Simulation summary

Experimentally, AlAs (F-43m) has a formation enthalpy of -116.3 kJ/mol (298.15 K).
Q: What does DFT (PBEsol) give for AlAs?
A: The ΔH_f is -0.42 eV/atom.